Calculated properties

bixbyite indium oxide (space group Ia-3), Mg–vacancy complex (MgIn–VO), charge +2, spin 1/2, on the In site with 6 O at a mean 2.19 Å, about C1 symmetry, nucleus: In with 6 O at 2.17 to 2.19 Å, 3.68 Å from the atom with the most spin
functional: HSE
remark: the isotropic part lacks core polarization
¹¹⁵In HFC tensor principal value closest to zero: -46.7 MHz
intermediate-magnitude principal value of the ¹¹⁵In hyperfine tensor: -47.0 MHz
largest-magnitude principal value of the ¹¹⁵In hyperfine tensor: -49.7 MHz